Simulation summary

SrS3 (P-421m), O on S's site, site 4e at 0.18 0.68 0.47, in the growth that favours it most; r²SCAN with HSE06 band edges (remark: further charges may be stable); formation energy (E_F = E_g/2): 1.33 eV
monoclinic Sr2Ge2Se5 (P2_1/c), vacant Se site, on the 4e position, fractional coordinates 0.1, 0.09, 0.94; DD-RSH-CAM (remark: further charges may be stable); (+/2+) CTL above the VBM: 0.60 eV; (+/2+) CTL below the CBM: 1.93 eV; (0/+) CTL above the VBM: 0.81 eV; donor ionization energy (0/+): 1.72 eV; (2-/0) CTL above the VBM: 2.18 eV; (2-/0) CTL below the CBM: 0.35 eV
tetragonal ordered CuIn0.5Al0.5Se2 (I-4), In antisite on the Al site, at the chemical potential limit most favorable to the defect; r²SCAN with HSE06 band edges; charge-state 0 formation energy (E_F at the VB maximum): 0.07 eV
rhombohedral ordered Hg0.5Cd0.5O (R-3m), In substituting for Cd; HSE; (0/+) CTL above the VBM: 1.85 eV; donor ionization energy (0/+): 0.07 eV
hexagonal boron nitride, migration of the Br interstitial, q = -1; HSE; migration barrier within the (0 0 1) plane: 0.20 eV
A15 Mo3Al (Pm-3n), isolated Sb solute atom; r²SCAN (remark: it replaces Al; with a chemical potential of -1.03 eV for the replaced atom); ΔH_sol (elemental solute reference): 0.19 eV
tetragonal LaNi2Si2 (I4/mmm), (001) facet, Si termination above 2 Ni; r²SCAN; E_vac − E_F: 4.80 eV
GaAl2P3 (Cc), P on Ga's site; r²SCAN with HSE06 band edges; zero-phonon transition energy for hole capture by the q = +1 defect: 1.18 eV; lattice relaxation energy for hole capture by the +1 charge state: 0.30 eV; mean phonon energy ħω for hole capture at q = +1: 37 meV; lower-bound Huang-Rhys factor for capture of a hole by the defect with charge +1: 8.0; classical barrier ΔE_b for non-radiative hole capture in the +1 charge state: 0.65 eV; emission maximum assuming radiative hole capture by a center of charge +1: 0.88 eV